Computed values

PET-MAD-S 1.6 (machine-learned potential) predicts that Ta2NbN3 in P-62m, #189 (at 2 GPa) has a V/N of 11.3 A^3/atom.